Simulation summary

Crystal  System  Functional  Remark  Result
a-In-Ga-O (cation ratio In:Ga = 3:1)  O atom (bonded to 2 In and 1 Ga at 1.78 to 2.11 Å), quenched sample no. 4, free of defects  LAK on r2SCAN geometries  such values missed their lab check; a learned potential made the glass  oxygen-17 quadrupolar coupling C_Q 4.52 MHz
non-crystalline In–Ga–Zn oxide with [In]:[Ga]:[Zn] = 1:3:2  O atom (bonded to 2 Ga and 1 Zn; to 1 In, 2 Ga and 1 Zn without the defect; 2.36 Å from the defect) at an O vacancy holding two H (charge 0; as two H on metals; the missing O was bonded to 2 In, 1 Ga and 1 Zn; nearest metals In at 1.6 Å, Ga at 1.8 Å, Zn at 2.7 Å, In at 3.3 Å and Ga at 3.8 Å)  LAK on r2SCAN geometries  such values missed their lab check; a learned potential made the glass; the structure isn't a minimum in HSE06; includes a lasting rearrangement of the glass  oxygen-17 quadrupolar coupling C_Q 4.29 MHz
a-In-Zn-O (cation ratio In:Zn = 5:1)  O atom (bonded to 4 In at 2.13 to 2.27 Å), quenched sample no. 1, free of defects  HSE06 on r2SCAN geometries  such values missed their lab check; a learned potential made the glass  oxygen-17 quadrupolar coupling C_Q 5.02 MHz
a-In-Ga-O (cation ratio In:Ga = 1:1)  O atom (neighbours Ga at 1.88 Å (which has 4 O), In at 2.06 Å (5 O), Ga at 2.17 Å (4 O); 2.84 Å from the defect) at an O vacancy holding one H (charge +1; as H on metal; the missing O was bonded to 1 In and 2 Ga; nearest metals Ga at 1.8 Å, Ga at 2.2 Å, In at 2.5 Å, Ga at 2.8 Å and In at 3.6 Å)  r2SCAN meta-GGA  such values missed their lab check; a learned potential made the glass  oxygen-17 quadrupolar coupling C_Q 5.43 MHz; quadrupolar asymmetry 0.63
non-crystalline In–Ga–Zn oxide with [In]:[Ga]:[Zn] = 5:1:3  O atom (bonded to 4 Zn; 3.06 Å from the defect) at an O vacancy (charge 0; the missing O was bonded to 2 In and 2 Zn; nearest metals Zn at 1.7 Å, Zn at 1.8 Å, In at 2.4 Å, In at 2.7 Å and Zn at 2.7 Å)  r2SCAN meta-GGA  such values missed their lab check; a learned potential made the glass  oxygen-17 quadrupolar coupling C_Q 2.59 MHz; quadrupolar asymmetry 0.69
non-crystalline In–Ga–Zn oxide with [In]:[Ga]:[Zn] = 1:1:4  O atom (bonded to 4 Zn; 2.95 Å from the defect) at an O vacancy holding one H (charge +1; as H on metal; the missing O was bonded to 1 Ga and 3 Zn; nearest metals Ga at 1.7 Å, Zn at 1.9 Å, Zn at 2.5 Å, Zn at 2.6 Å and Zn at 3.2 Å)  r2SCAN meta-GGA  such values missed their lab check; a learned potential made the glass; includes a lasting rearrangement of the glass  oxygen-17 quadrupolar coupling C_Q -2.37 MHz; quadrupolar asymmetry 0.73
non-crystalline In–Ga–Zn oxide with [In]:[Ga]:[Zn] = 5:1:6  O atom (bonded to 2 In and 1 Zn; to 2 In and 2 Zn without the defect; 3.75 Å from the defect) at an O vacancy holding one H (charge +1; as H on metal; the missing O was bonded to 2 In and 2 Zn; nearest metals Zn at 2.0 Å, In at 2.2 Å, Zn at 2.2 Å, In at 2.3 Å and Ga at 3.7 Å)  r2SCAN meta-GGA  such values missed their lab check; a learned potential made the glass  oxygen-17 quadrupolar coupling C_Q 5.30 MHz; quadrupolar asymmetry 0.37
amorphous In-Ga-Zn oxide (In:Ga:Zn = 2:2:1)  O atom (of a hydroxyl; neighbours In at 2.20 Å (which has 5 O), In at 2.32 Å (4 O), In at 2.33 Å (6 O); H at 1.021 Å; 1.02 Å from the defect) at interstitial H (charge -1; as a hydroxyl; nearest metals In at 2.5 Å, In at 2.7 Å, Ga at 2.8 Å, In at 2.8 Å and In at 2.9 Å)  r2SCAN meta-GGA  such values missed their lab check; a learned potential made the glass; metals trap two of the electrons, and in HSE06 such forms are almost never as stable as charge +1; the sign means little, as η is near 1  oxygen-17 quadrupolar coupling C_Q 3.04 MHz; quadrupolar asymmetry 0.93
a-In-Zn-O (cation ratio In:Zn = 1:3)  O atom (neighbours In at 2.11 Å (which has 5 O), In at 2.16 Å (6 O), In at 2.23 Å (6 O), Zn at 2.26 Å (4 O), Zn at 2.34 Å (5 O); 2.33 Å from the defect) at interstitial H (charge -1; as H on metal; nearest metals Zn at 1.7 Å, Zn at 1.7 Å, In at 2.6 Å, Zn at 2.8 Å and Zn at 3.0 Å)  LAK on r2SCAN geometries  such values missed their lab check; a learned potential made the glass; usually not the lowest form at this charge; includes a lasting rearrangement of the glass  oxygen-17 quadrupolar coupling C_Q -1.62 MHz; quadrupolar asymmetry 0.51
a-In-Zn-O (cation ratio In:Zn = 2:1)  O atom (bonded to 3 In; 3.18 Å from the defect) at interstitial H (charge +1; as a hydroxyl; nearest metals Zn at 2.3 Å, In at 2.6 Å, In at 2.6 Å, Zn at 2.6 Å and In at 2.9 Å)  HSE06 on r2SCAN geometries  such values missed their lab check; a learned potential made the glass  oxygen-17 quadrupolar coupling C_Q 5.01 MHz
low-density non-crystalline InGaZnO4 (mass density 4.75 g/cm³)  O atom (bonded to 1 In, 1 Ga and 1 Zn; to 2 In, 1 Ga and 1 Zn without the defect; 2.39 Å from the defect) at an O vacancy (charge +2; the missing O was bonded to 1 In, 1 Ga and 2 Zn; nearest metals Zn at 2.0 Å, Ga at 2.1 Å, Zn at 2.1 Å, In at 2.9 Å and Zn at 3.1 Å)  LAK on r2SCAN geometries  such values missed their lab check; a learned potential made the glass  oxygen-17 quadrupolar coupling C_Q 5.08 MHz
non-crystalline In–Ga–Zn oxide with [In]:[Ga]:[Zn] = 1:1:2  O atom (bonded to 1 In and 3 Zn; 3.79 Å from the defect) at an O vacancy holding one H (charge +1; as H on metal; the missing O was bonded to 1 In, 1 Ga and 2 Zn; nearest metals Zn at 1.9 Å, Ga at 1.9 Å, In at 2.2 Å, Zn at 2.4 Å and In at 3.4 Å)  HSE06 on r2SCAN geometries  such values missed their lab check; a learned potential made the glass; the sign means little, as η is near 1  oxygen-17 quadrupolar coupling C_Q -2.88 MHz
non-crystalline In–Ga–Zn oxide with [In]:[Ga]:[Zn] = 4:1:1  O atom (bonded to 2 In and 2 Zn at 1.89 to 2.15 Å), quenched sample no. 3, free of defects  r2SCAN meta-GGA  such values missed their lab check; a learned potential made the glass  oxygen-17 quadrupolar coupling C_Q 2.86 MHz; quadrupolar asymmetry 0.63
non-crystalline In–Ga–Zn oxide with [In]:[Ga]:[Zn] = 2:1:1  O atom (bonded to 2 In and 2 Zn; 2.43 Å from the defect) at interstitial H (charge -1; as H on metal; nearest metals Zn at 1.7 Å, In at 2.0 Å, Ga at 2.7 Å, In at 3.2 Å and In at 3.3 Å)  LAK on r2SCAN geometries  such values missed their lab check; a learned potential made the glass; usually not the lowest form at this charge  oxygen-17 quadrupolar coupling C_Q -2.97 MHz
non-crystalline In–Ga–Zn oxide with [In]:[Ga]:[Zn] = 2:1:2  O atom (bonded to 2 Ga and 1 Zn at 1.81 to 1.93 Å), quenched sample no. 3, free of defects  LAK on r2SCAN geometries  such values missed their lab check; a learned potential made the glass  oxygen-17 quadrupolar coupling C_Q 4.08 MHz
amorphous In-Ga-Zn oxide (In:Ga:Zn = 4:2:3)  O atom (bonded to 2 In and 1 Ga; 2.69 Å from the defect) at an O vacancy holding two H (charge 0; as two H on metals; the missing O was bonded to 3 In; nearest metals In at 1.9 Å, In at 2.2 Å, In at 2.3 Å, Zn at 2.9 Å and Zn at 3.2 Å)  r2SCAN meta-GGA  such values missed their lab check; a learned potential made the glass  oxygen-17 quadrupolar coupling C_Q 5.07 MHz; quadrupolar asymmetry 0.51
amorphous In-Ga-Zn oxide (In:Ga:Zn = 3:1:2)  O atom (bonded to 2 In and 2 Zn at 1.94 to 2.10 Å), defect-free, quenched sample 1  LAK on r2SCAN geometries  such values missed their lab check; a learned potential made the glass; the sign means little, as η is near 1  oxygen-17 quadrupolar coupling C_Q -2.08 MHz
amorphous In-Ga oxide (In:Ga = 2:1)  O atom (bonded to 2 In and 1 Ga; 3.45 Å from the defect) at interstitial H (charge -1; as a hydroxyl; nearest metals Ga at 2.3 Å, In at 2.6 Å, Ga at 2.7 Å, In at 3.0 Å and Ga at 3.5 Å)  LAK on r2SCAN geometries  such values missed their lab check; a learned potential made the glass; it may ionize in a larger cell; metals trap two of the electrons, and in HSE06 such forms are almost never as stable as charge +1; includes a lasting rearrangement of the glass  oxygen-17 quadrupolar coupling C_Q -3.93 MHz
amorphous In-Ga-Zn oxide (In:Ga:Zn = 1:4:1)  O atom (bonded to 3 Ga; 2.69 Å from the defect) at an O vacancy (charge 0; the missing O was bonded to 3 Ga; nearest metals Ga at 1.4 Å, Ga at 1.6 Å, Ga at 2.1 Å, Ga at 2.8 Å and Ga at 3.4 Å)  LAK on r2SCAN geometries  such values missed their lab check; a learned potential made the glass  oxygen-17 quadrupolar coupling C_Q 6.30 MHz
amorphous Ga2O3  O atom (bonded to 3 Ga at 1.86 to 1.97 Å), defect-free, quenched sample 3  r2SCAN meta-GGA  such values missed their lab check; a learned potential made the glass  oxygen-17 quadrupolar coupling C_Q 5.93 MHz; quadrupolar asymmetry 0.44
non-crystalline In–Ga–Zn oxide with [In]:[Ga]:[Zn] = 2:1:3  O atom (bonded to 1 In and 3 Zn; 3.28 Å from the defect) at interstitial H (charge +1; as a hydroxyl; nearest metals Zn at 2.3 Å, In at 2.3 Å, Zn at 2.4 Å, Ga at 2.7 Å and Zn at 3.0 Å)  r2SCAN meta-GGA  such values missed their lab check; a learned potential made the glass  oxygen-17 quadrupolar coupling C_Q -2.61 MHz; quadrupolar asymmetry 0.72
non-crystalline In–Ga–Zn oxide with [In]:[Ga]:[Zn] = 1:2:1  O atom (bonded to 1 Ga and 2 Zn; 2.12 Å from the defect) at an O vacancy (charge +2; the missing O was bonded to 1 In and 2 Ga; nearest metals In at 1.8 Å, Ga at 2.1 Å, Ga at 2.9 Å, Zn at 3.2 Å and Ga at 3.3 Å)  HSE06 on r2SCAN geometries  such values missed their lab check; a learned potential made the glass  oxygen-17 quadrupolar coupling C_Q -2.44 MHz